First-principles data

According to HSE06, HfIr2Sc3 [Fmm2] (keeping the HfSc3Co2 lattice) has a lowest optical phonon frequency at Γ (imaginary shown as negative) of 102.5 1/cm.

According to r²SCAN, BIn3Sb4 [I-42m] has an average volume per atom of 30.0 Å^3/atom.

At the AM05 level, Hf2PdPt3 [P4mm] shows a near-Fermi-level density of states (DOS, window half-width ≈ 0.2 eV) of 0.568 states/eV per atom.

According to PET-OMat-S (machine-learned potential), As2LiNi2 [Fmmm] has a highest Γ-point phonon frequency of the simulation cell of 260.9 1/cm.

At the PBEsol level, ORa3S5Sr3 [Cm] shows a hole eff. mass (directional harmonic avg.) of 0.632 m0, a Voigt–Reuss–Hill shear modulus of 21.49 GPa, a Hill-averaged Young's modulus of 52.75 GPa, a highest Γ-point phonon frequency of the simulation cell of 254.1 1/cm, a RaSrS2–RaSrO2 mixing energy (R-3m endmembers as reference) of 55.84 meV/atom and a ν_VRH of 0.227.

According to HSE06, IrMgRuTi [F-43m] (ε_biax = -2% in the (111) plane) has a calculated energy gap of 0.00 eV.

At the AK13 level, zinc metasilicate ilmenite shows a calculated lowest direct bandgap of 5.284 eV.

According to MACE-MPA-0 (machine-learned potential), AlIrS [Pmn21] has a Voigt–Reuss–Hill shear modulus of 46.53 GPa, a Hill-averaged Young's modulus of 122.8 GPa, a ν_VRH of 0.320, a longitudinal wave speed cL in a polycrystal of 4.568 km/s, a S-wave velocity of the polycrystalline material of 2.353 km/s and a Debye temperature from elastic constants of 307.8 K.

According to r²SCAN, Cu2Al3 [P-3m1] (+2% uniaxial strain along [11-20]) (remark: without LO-TO splitting) has an ω_max(Γ) of 360 1/cm.

At the PBEsol level, C2Hf3N2Nb [P4mm] shows a c33 of 589.4 GPa, a c44 of 150.0 GPa, a ν_VRH of 0.233, a longitudinal wave speed cL in a polycrystal of 6.475 km/s, a S-wave velocity of the polycrystalline material of 3.822 km/s and a Debye temperature from elastic constants of 557.1 K.

At the r2SCAN+rVV10 level, AgH2N [P-421m] (remark: doubtful: the gap is so narrow that the bands may be inverted) shows an electron effective mass of 0.16 m0.

According to MS0, Ti2TaVC4 [P2/m] (remark: doubtful: it includes the strain energy of another functional's geometry) has an enthalpy of formation of -0.69 eV atom⁻¹.